DFT results

a-ZrO2-Al2O3-HfO2 (molar ratio 43.4:20.5:36.1) by r²SCAN with HSE06's shift (remark: a learned potential made the glass) -> calculated Tauc gap 5.37 eV, refractive index at 633 nm 2.021
a-La2O3-Nb2O5 (molar ratio 62:38) by r2SCAN (remark: a learned potential made the glass) -> static dielectric constant 23.2
amorphous Ga76Zn24 oxide by r2SCAN (remark: a learned potential made the glass) -> static dielectric constant 11.3
a-Te54Se20Ge17S9 by r²SCAN+rVV10 (remark: a learned potential made the glass) -> density 4.921 g/cm³, Young's modulus 17.1 GPa, mean coordination 2.40, mean bond length 2.565 Å, formation energy -0.0268 eV/atom
a-SnO2-SiO2-WO3 (molar ratio 57:25:18) by r2SCAN (remark: a learned potential made the glass) -> static dielectric constant 10.6
amorphous Zn40Al31Ga29 oxide by r2SCAN (remark: a learned potential made the glass) -> static dielectric constant 10.4
amorphous Ta82Ti18 oxide by r2SCAN (remark: a learned potential made the glass) -> static dielectric constant 19.6
amorphous Fe55B29P16 by r2SCAN (remark: a learned potential made the glass) -> density 6.408 g/cm³, mean coordination 10.6, mean bond length 2.356 Å, formation energy -0.0445 eV/atom
a-Se58Ge14Si14S14 by r²SCAN+rVV10 (remark: a learned potential made the glass) -> density 3.483 g/cm³, Young's modulus 12.1 GPa, mean coordination 2.56, mean bond length 2.305 Å, formation energy -0.290 eV/atom
a-Zr0.55Al0.25Si0.2O1.18N0.46 by r²SCAN+rVV10 (remark: a learned potential made the glass) -> density 4.513 g/cm³, Young's modulus 139 GPa, mean coordination of the cations 5.28, mean bond length 2.011 Å, formation energy -2.81 eV/atom
amorphous Si65Al29Y6 oxynitride with 20% N by r2SCAN (remark: a learned potential made the glass) -> formation energy -2.561 eV/atom
Mo73Si15W12 metallic glass by r2SCAN (remark: a learned potential made the glass) -> density 10.27 g/cm³, mean coordination 12.7, mean bond length 2.835 Å, formation energy 0.145 eV/atom
amorphous Fe70Si17B13 by r2SCAN (remark: a learned potential made the glass) -> density 6.850 g/cm³, mean coordination 12.0, mean bond length 2.499 Å, formation energy -0.0592 eV/atom
amorphous Ga39Zn35In26 oxide by r2SCAN (remark: a learned potential made the glass) -> static dielectric constant 13.2
a-Te62Sb20In18 by r²SCAN+rVV10 (remark: a learned potential made the glass) -> density 5.797 g/cm³, Young's modulus 22.8 GPa, mean coordination 2.97, mean bond length 2.878 Å, formation energy -0.138 eV/atom
a-La2O3-Ta2O5 (molar ratio 50:50) by r2SCAN (remark: a learned potential made the glass) -> static dielectric constant 20.7
a-Hf0.78Zr0.22O1.41N0.4 by r²SCAN+rVV10 (remark: a learned potential made the glass) -> density 8.887 g/cm³, Young's modulus 149 GPa, mean coordination of the cations 6.22, mean bond length 2.129 Å, formation energy -3.24 eV/atom
a-Al2O3-Ta2O5 (molar ratio 50:50) by r²SCAN+rVV10 (remark: a learned potential made the glass) -> density 5.918 g/cm³, Young's modulus 109 GPa, mean coordination of the cations 5.09, mean bond length 1.894 Å, formation energy -3.09 eV/atom
a-Si0.84Ca0.16O1.38N0.3 by r2SCAN (remark: a learned potential made the glass) -> static dielectric constant 5.85
amorphous In56Sn25Zr19 oxide by r²SCAN+rVV10 (remark: a learned potential made the glass) -> density 6.412 g/cm³, Young's modulus 111 GPa, mean coordination of the cations 5.77, mean bond length 2.125 Å, formation energy -2.15 eV/atom
a-Al0.8Si0.15B0.05O1.39N0.12 by r²SCAN with HSE06's shift (remark: a learned potential made the glass) -> calculated Tauc gap 5.58 eV, refractive index at 633 nm 1.698
a-Zr0.39Hf0.27Si0.18Sr0.16O1.08N0.51 by r²SCAN+rVV10 (remark: a learned potential made the glass) -> density 5.979 g/cm³, Young's modulus 117 GPa, mean coordination of the cations 5.72, mean bond length 2.171 Å, formation energy -2.84 eV/atom
a-TiO2-La2O3 (molar ratio 93:7) by r2SCAN (remark: a learned potential made the glass) -> static dielectric constant 29.5
amorphous In45Sn38Si17 oxide by r²SCAN with HSE06's shift (remark: a learned potential made the glass) -> refractive index at 633 nm 2.001